[DFT-r2SCAN] amorphous Ga-Zn-O with Ga:Zn = 1:1, Zn atom (with a share of the trapped electrons; neighbours O at 1.95, 2.06 and 2.08 Å; nearest metal Zn at 2.41 Å; 2.5 Å from the defect) at interstitial H (charge -1; as a hydroxyl; nearest metals Ga at 2.5 Å, Ga at 2.5 Å, Zn at 2.5 Å, Zn at 2.6 Å and Zn at 2.8 Å) (remark: such values missed their lab check; a learned potential made the glass; metals trap two of the electrons, and in HSE06 such forms are almost never as stable as charge +1): QCC C_Q for Zn-67 = -12.8 MHz, electric field gradient asymmetry parameter = 0.67
[LC-ωPBE-D3(BJ)/SMD//B3LYP-D4] Si–O bond cleavage in Si(OH)2F-OSi(OH)3 (SiO2 cluster model) by OH⁻ and N(CH3)4⁺ in aqueous solution, associative reaction path, 1 M etchant as a preformed complex, 3 added explicit waters (remark: this method missed its lab check): ΔG of the reactant complex vs. separated reactants (25 °C) = -44.6 kJ mol⁻¹, relative Gibbs energy of TS1 (Si-O bond forming and H transfer, 25 °C, separated reactants taken as zero) = -6.0 kJ mol⁻¹, Gibbs free energy of the intermediate (adduct) relative to the separated reactants at 25 °C = -41.6 kJ mol⁻¹, Gibbs free energy of TS2 (Si–O bond cleavage) relative to the separated reactants at 25 °C = 3.0 kJ mol⁻¹, relative Gibbs energy of the post-reaction complex (25 °C, separated reactants as zero) = -27.2 kJ mol⁻¹
[a mean-field microkinetic model on optB88-vdW//rev-vdW-DF2 (worse than guessing on published processes)] Mo(C6H6)2/SiH2I2 thermal ALD of Mo3Si (Mo(C6H6)2 dosed first) on Si-terminated Mo3Si(110), doses: 10 Pa for 2 s then 100 Pa for 10 s, with 5 s purges (remark: this model missed its lab check; the model has no sink for the precursor's carbon, so any that stays limits growth; no growth of Mo3Si, with solid SiC favoured; that may be false, as this functional puts deposition too far uphill): net Mo GPC at 300 °C = 0.035 atoms/nm², net Si GPC at 300 °C = 0.071 atoms/nm²
[DFT-r2SCAN] low-density amorphous InGaZnO4 (5.53 g/cm³), O atom (bonded to 2 In and 1 Ga; 3.07 Å from the defect) at an O vacancy holding one H (charge +1; as H on metal; the missing O was bonded to 2 In and 1 Ga; nearest metals In at 2.1 Å, In at 2.2 Å, Ga at 2.9 Å, Zn at 3.8 Å and Zn at 4.1 Å) (remark: not checked against measurements; a learned potential made the glass; without the cell's charged background, about 0.2 eV higher per unit of positive charge; with the core hole its sign may differ): ΔEB(O 1s, initial state) with respect to the pristine-film O average = -0.06 eV, ΔEB(O 1s, initial state) with respect to the same site in the defect-free cell = -0.15 eV
[HSE06-D3(BJ)//r2SCAN+rVV10] amorphous Ta2O5 with 4.7 OH/nm², reaction O-H* + MoO2(acac)2 → O-MoO2(acac)* + Hacac (MoO2(acac)2 = bis(acetylacetonato)dioxomolybdenum), lateral cell area: 1.27 nm² (remark: r2SCAN+rVV10 missed its lab check on barriers; a higher saddle may lie on the way; a lower path may exist; one patch of a glass that a learned potential made; the slab has a lower form): reaction barrier from the adsorbed state = 0.20 eV, TS energy relative to separated reactants = -1.90 eV
[a collision-limit estimate on CCSD(T)//PBE0-D3(BJ)] gas-phase reaction InCl3(NH2Me) → InCl3 + MeNH2 (remark: not checked against measurements): log10(k∞,max/s⁻¹) at 200 °C = 2.6, log10(k∞,max/s⁻¹) at 300 °C = 5.3, log10(k∞,max/s⁻¹) at 400 °C = 7.2
[LAK on r2SCAN geometries] amorphous In-Ga-Zn oxide (In:Ga:Zn = 2:1:1), O atom (bonded to 3 In and 1 Zn; 3.28 Å from the defect) at an O vacancy (charge +2; the missing O was bonded to 2 In and 1 Zn; nearest metals In at 2.5 Å, In at 2.5 Å, Zn at 2.6 Å, Ga at 2.7 Å and Ga at 3.4 Å) (remark: such values missed their lab check; a learned potential made the glass): ¹⁷O C_Q = 2.07 MHz
[DFT-PBEsol] monoclinic ZrO2 in P21/c, Mg_i diffusion, path: the lowest for long-range travel, charge +2 (remark: a rival form or path lies close; not checked against measurements): migration volume (positive if pressure raises the barrier) = 7.8 Å^3, slope of migration energy vs. tensile biaxial strain in the (001) plane = -96 meV/%, dE_m/dε (uniaxial stress ∥ [100], tensile ε > 0) = -40 meV/%
[rev-vdW-DF2//r2SCAN+rVV10] bare TiN(100), tricarbonyl(1,3-cyclohexadiene)ruthenium adsorbed on a full inhibitor layer of bis(dimethylamino)dimethylsilane (bound by SiMe2(NMe2)2 → SiC4H12N* + C2H6N*; 1.1 per nm²), less one molecule per cell,, 1.78 nm² cell (remark: not checked against measurements): E_ads of the molecule (negative = bound) = -0.86 eV
[PBEsol on r2SCAN+rVV10 geometries] a free-standing (100) film of 4 cation layers cut from anatase (I41/amd) TiO2, bare (remark: not checked against measurements): surface energy γ (mean of both faces) = 0.63 J m⁻², absolute vacuum-level difference between the two surfaces = 0.00 eV
[scalar-relativistic MP2] isolated neutral Na–Rb atom pair, energy: CM frame, scattering: classical, potential: repulsive part, state: lowest found (remark: not checked against measurements): momentum-transfer cross section at 100 eV = 3.44 Å², momentum-transfer cross section at 300 eV = 1.88 Å², momentum-transfer cross section at 1000 eV = 0.925 Å², momentum-transfer cross section at 3000 eV = 0.416 Å²
[PBE0-D3(BJ)] gaseous TiBr2: total dipole moment = 0.00 D, HOMO level = -6.57 eV, calculated HOMO-LUMO energy gap = 3.66 eV, vibrational zero-point energy = 3.8 kJ mol⁻¹, S⦵(298 K) = 319 J/(mol K), harmonic frequency of the strongest IR band = 395 cm^-1
[DFT-r2SCAN] cubic W in Im-3m, nitrogen interstitial (N_i), NH3/H2 atmosphere at 1 bar per gas, in the absence of compound formation (remark: this method missed its lab check on heats of solution): common logarithm of the equilibrium N-to-host atom ratio in solid solution at 100 °C = -27.6, common logarithm of the equilibrium N-to-host atom ratio in solid solution at 400 °C = -14.5, common logarithm of the equilibrium N-to-host atom ratio in solid solution at 800 °C = -8.2
[r2SCAN on PBEsol geometries] cubic Ir in Fm-3m, randomly placed interstitial O atoms, 12.0 defects per 100 lattice sites: approximate Ir share of the projected DOS at the Fermi level = 99 %, approximate O share of the projected DOS at the Fermi level = 1 %
[harmonic transition-state theory on rev-vdW-DF2] the reaction Al(CH3CH(CH2)CH3)3Br* → Al(CH3CH(CH2)CH3)3* + Br* on Al-terminated γ-TiAl(110) (remark: this method missed its lab check on barriers; only an estimate, as no saddle converged): log10 k_fwd (s⁻¹) at 200 °C = 9.2, log10 k_fwd (s⁻¹) at 300 °C = 9.9, log10 k_fwd (s⁻¹) at 400 °C = 10.4, base-10 logarithm of the per-site reverse rate constant in s⁻¹ at 300 °C and unit coverages = 11.8
[DFT-r2SCAN] amorphous In-Zn oxide (In:Zn = 1:3), O atom (bonded to 1 In and 3 Zn; 2.81 Å from the defect) at an O vacancy holding one H (charge +1; as H on metal; the missing O was bonded to 2 In and 2 Zn; nearest metals Zn at 1.8 Å, Zn at 2.3 Å, In at 2.5 Å, In at 2.6 Å and Zn at 2.8 Å) (remark: not checked against measurements; a learned potential made the glass; without the cell's charged background, about 0.2 eV higher per unit of positive charge; with the core hole its sign may differ): ΔEB(O 1s, initial state) with respect to the pristine-film O average = 0.58 eV, ΔEB(O 1s, initial state) with respect to the same site in the defect-free cell = -0.01 eV
[CCSD(T)//ωB97X-D3(BJ)] gaseous CO(OH)2, name: carbonic acid: IP_vert = 11.73 eV, adiabatic ionization energy = 11.22 eV
[optB88-vdW//rev-vdW-DF2] Mo(cyclo[CCHCHCHCHCH]) adsorbed on Si-terminated Mo5Si3(110) (remark: the same calculation in rev-vdW-DF2 missed its lab check): ΔEf (vs. Mo(s), CH4(g), H2(g)) = 6.27 eV
[rev-vdW-DF2] surface reaction SiH3N(C(CH3)(NCH3))(CH3)(ads) → Me-amd(ads) + SiH3(ads) on Ru(10-15), Me-amd: N,N'-dimethylacetamidinate (remark: it probably has a faster way to split; further bonds break past the saddle): length of the breaking N-Si bond in the transition state = 2.69 Å, magnitude of the TS imaginary frequency with the slab atoms held fixed = 254 cm^-1, net Bader charge on the adsorbate in the activated complex = -0.49 e, zero-point vibrational energy correction to the forward reaction barrier = -0.08 eV
[DFT-HSE06] wurtzite BeO with Zn on 41.7% of the cation sites, stress-free, one quasi-random Be28Zn20O48 cell, single domain (remark: not checked against measurements; uncertain, as one strain is very soft): piezoelectric strain coefficient d33 = 3.1 pm/V, piezoelectric strain coefficient d31 = -0.7 pm/V, piezoelectric strain coefficient d15 = 1.2 pm/V
[r2SCAN + Landauer transport] Σ59 (553)[1-10] symmetric tilt grain boundary in rock-salt TiC (remark: this method missed its lab check on pure metals' clean boundaries; may not be converged): RA = 14.3 fΩ m², mean electron reflectivity = 82.5 %, specific Landauer conductance (per unit area) = 0.05783 ×10¹⁵ S/m²
[PBEsol with a finer k-mesh on r2SCAN+rVV10 geometries] short-circuited TaN(111)/Pca2_1-Hf0.5Zr0.5O2(001)/TaN(111) heterostructure with each electrode terminated by its Ta plane, 8 cation planes thick, ordered alloy, rock-salt TaN strained to fit the film, abrupt single-domain model, polarization counted from cubic fluorite, polarized from bottom to top, with one O moved from the film's outermost layer into the electrode at the top interface, one per 79 Å², neutral cell (remark: not checked against measurements; an electrode reconstructed; the vacancy moved or changed its form; the defect is spread over several sites; an unfinished lab check has two electrodes in the wrong order): net energy of relocating that O atom into the electrode = 1.44 eV
[DFT-PBEsol] OsSi in Pm-3m, Os vacancy (remark: the same calculation in r2SCAN missed its lab check on diffusion in compounds): migration energy ΔEm = 4.58 eV, Q (formation plus migration), stoichiometric crystal at 300 °C = 5.77 eV
[DFT-HSE06] sinoite (Si2N2O), pair made of a nitrogen vacancy and a substitutional fluorine impurity at the oxygen site (V_N–F_O), charge +1, spin 1/2, about C1 symmetry, nucleus: Si with 2 N at 1.72 to 1.73 Å, 2.65 Å from the atom with the most spin (remark: this charge is never the stable one): net unpaired spin inside the atomic Voronoi polyhedron = 0.191 electrons, s-projected spin magnetization within the atom's PAW sphere = -0.010 electrons, spin-up minus spin-down p occupation in the atom's PAW sphere = 0.046 electrons, Nd↑ − Nd↓ in the atom's PAW sphere = 0.032 electrons